Simulation summary

* triclinic C₈H₂₀NiO₈ [P1̄]: r²SCAN+rVV10 shifted to the HSE06 gap long-wavelength limit of the optical refractive index n∞ 1.55, electronic contribution to the dielectric constant 2.41, real refractive index (589 nm) 1.56, long-wavelength Δn 0.101, birefringence at 589 nm 0.105, Abbe number Vd 78
* tetragonal Sr-Rh-Cu-Zn compound Sr₂Rh₃CuZn₄ [P4̄m2]: DFT-r2SCAN absorption cross section per unit volume of a small sphere in water from 400 to 700 nm 21 μm²/μm³, absorption cross section per unit volume of a small sphere in water from 700 to 1350 nm 5.6 μm²/μm³